Lithium at the gallium position in wurtzite gallium nitride (P6₃mc) (overall spin moment 3 μB when the defect charge is +1, 2 μB when it is 0) was studied in r²SCAN (remark: the same atoms are lower as another defect; the spin is unsure; one charge would lose its carrier to a band), where its mass-weighted displacement ΔQ between the charge states (+1/0) equals 0.73 amu^½ Å and its largest displacement of an atom between the charge states (+1/0) equals 0.09 Å.
Tantalum at the silicon position in β-silicon nitride (overall spin moment 1 μB when the defect charge is 0, 0 μB when it is -1) was studied in HISS (remark: the spin is unsure), where its mass-weighted displacement ΔQ between the charge states (0/-1) equals 2.53 amu^½ Å and its largest displacement of an atom between the charge states (0/-1) equals 0.15 Å.
A vacancy of Ga in beta-Ga2O3 (C2/m) (on the Ga site with 4 O neighbours at a mean 1.84 Å, net spin 2 μB at charge +1 and 1 μB at charge 0) was studied in DD-r2SCAN (remark: the same atoms are lower as another defect; one charge is never the lowest (negative U)), where its mass-weighted displacement ΔQ between the charge states (+1/0) equals 3.29 amu^½ Å and its largest displacement of an atom between the charge states (+1/0) equals 0.31 Å.
Fluorine at the oxygen position in alpha-quartz silica (P3₂21) (overall spin moment 0 μB when the defect charge is +1, 1 μB when it is 0) was studied in HSE06 (remark: one charge is never the lowest (negative U)), where its mass-weighted displacement ΔQ between the charge states (+1/0) equals 6.17 amu^½ Å and its largest displacement of an atom between the charge states (+1/0) equals 0.94 Å.
Within DD-r2SCAN, Sc on Hf's site in monoclinic HfO2 (P21/c) (net spin 2 μB at charge +1 and 1 μB at charge 0) (remark: the same atoms are lower as another defect) is found to have a mass-weighted displacement ΔQ between the charge states (+1/0) of 3.12 amu^½ Å and a largest displacement of an atom between the charge states (+1/0) of 0.19 Å.
an O vacancy near the interface of SiO₂ on the ±c polar faces of 4H-SiC (interface 2, 4H-SiC (0001̄) (C face)/amorphous SiO₂, d = 2.5 Å into the SiO₂, site bonded to 2 Si atoms) was studied in HSE06 (remark: one site in one model; this method missed its lab check; includes rebonding), where its mass-weighted displacement ΔQ between the charge states (+2/0) equals 13.6 amu^½ Å.
Within HSE06, a defect pair of nickel in an interstitial position and zinc on a lattice site in silicon-I (overall spin moment 2 μB when the defect charge is 0, 1 μB when it is -1) (remark: the spin is unsure) is found to have a mass-weighted displacement ΔQ between the charge states (0/-1) of 1.81 amu^½ Å and a largest displacement of an atom between the charge states (0/-1) of 0.15 Å.
Carbon at the nitrogen position in wurtzite aluminum nitride (P6₃mc) (overall spin moment 0 μB when the defect charge is +3, 1 μB when it is +2) was studied in DD-r2SCAN (remark: one charge is never the lowest (negative U); a lower electronic state was found; the spin is unsure), where its mass-weighted displacement ΔQ between the charge states (+3/+2) equals 2.36 amu^½ Å and its largest displacement of an atom between the charge states (+3/+2) equals 0.36 Å.
Within HISS, sulfur at the silicon position in 4H-silicon carbide (P6₃mc) (Si(k) site, total magnetization 0 μ_B (q = +2) and 1 μ_B (q = +1)) (remark: the same atoms are lower as another defect) is found to have a mass-weighted displacement ΔQ between the charge states (+2/+1) of 2.17 amu^½ Å and a largest displacement of an atom between the charge states (+2/+1) of 0.42 Å.
Within HISS, an oxygen vacancy in hexagonal lanthanum oxide (P3̄m1) (O site with 4 La ligands, mean bond length 2.39 Å, net spin moment 0 μB when the charge is +2 and 1 μB when it is +1, metastable geometry at charge +1) is found to have a mass-weighted displacement ΔQ between the charge states (+2/+1) of 3.67 amu^½ Å and a largest displacement of an atom between the charge states (+2/+1) of 0.20 Å.
A defect pair of a silicon vacancy and gallium at the silicon position in zinc-blende Si₀.₅Ge₀.₅ (F4̄3m) (ordered alloy, total magnetic moment 1 μB for q = 0 and 0 μB for q = -1) was studied in r²SCAN (remark: the same atoms are lower as another defect; the spin is unsure; may be a broken-symmetry spin state), where its mass-weighted displacement ΔQ between the charge states (0/-1) equals 1.60 amu^½ Å and its largest displacement of an atom between the charge states (0/-1) equals 0.07 Å.
Manganese at the gallium position in monoclinic IGZO (P2/m) (ordered cations, spin moment of 2 μB in the +2 charge state and 3 μB in the +1 charge state) was studied in HISS, where its mass-weighted displacement ΔQ between the charge states (+2/+1) equals 2.46 amu^½ Å and its largest displacement of an atom between the charge states (+2/+1) equals 0.17 Å.
An aluminum vacancy in sapphire (alumina) (N↑ − N↓ equivalent to 2 μB at q = +1 and 3 μB at q = 0, higher-lying local minimum at q = 0) was studied in HISS, where its mass-weighted displacement ΔQ between the charge states (+1/0) equals 4.95 amu^½ Å and its largest displacement of an atom between the charge states (+1/0) equals 0.89 Å.
an H interstitial near where Al₂O₃ meets the (0001) face of GaN (in GaN, 5.1 Å from interface 2 on its N face (0001̄) facing Al₂O₃, relaxed with 1 N bond(s) at charge +1 and 3 Ga bond(s) at charge -1) was studied in HSE06 (remark: one site in one model; this method missed its lab check; includes rebonding), where its mass-weighted displacement ΔQ between the charge states (+1/-1) equals 9.5 amu^½ Å.
Cu on Hf's site in HfZrO4 (Pc) (net spin 2 μB at charge -1 and 1 μB at charge -2) was studied in HISS, where its mass-weighted displacement ΔQ between the charge states (-1/-2) equals 1.90 amu^½ Å and its largest displacement of an atom between the charge states (-1/-2) equals 0.22 Å.